Simulation summary

1. the gas-phase dissociative ionization e⁻ + HfCp2Br2 → HfCpBr2⁺ + Cp + 2 e⁻: B2GP-PLYP-D3(BJ)//ωB97X-D3(BJ) (remark: not checked against measurements) thermodynamic threshold (T = 0 K) 10.85 eV
2. regular C-C bond with added F near the interface of SiO2 on the polar faces of 4H-SiC (model 4), depth 1.1 Å in the 4H-SiC, SiO2 on Si-face (0001), interface 1: HSE06 (remark: one site in one model; the passivant doesn't stay bonded at the defect; the defect moves or rebonds away from this site; not checked against measurements) binding energy of F relative to a free F atom (positive if bound), charge state 0 before and after binding 1.89 eV
3. the reaction AlH(CH3)2* → AlH(CH3)* + CH3* on Al-terminated Al3Ta(110): rev-vdW-DF2 (remark: this method missed its lab check) intrinsic activation energy of the surface step, from the adsorbed reactant 0.51 eV, transition-state energy relative to the gas-phase reactant -1.19 eV
4. clean (0001) facet of Ru, reaction Ru(C6H6)(chd) → C12H13Ru* + H* (by C-H scission; Ru(C6H6)(chd) = (benzene)(1,3-cyclohexadiene)ruthenium) at a full inhibitor layer of acetylacetone (enol) (bound by Hacac → C5H7O2* + ½ H2; 2.5 per nm²), less one molecule per cell,, at a gas pressure of 10 Pa, in a 1.57 nm² simulation cell: transition-state theory on r²SCAN+rVV10 (remark: not checked against measurements; a spectator ligand has slipped on or left its metal; assumes that the H is carried off; with estimated vibrations) log10 of the net rate per site in s⁻¹ at 150 °C, for this reaction in the absence of competing ones 0.0, log10 of the net rate per site in s⁻¹ at 250 °C, for this reaction in the absence of competing ones -0.2, log10 of the net rate per site in s⁻¹ at 350 °C, for this reaction in the absence of competing ones -0.4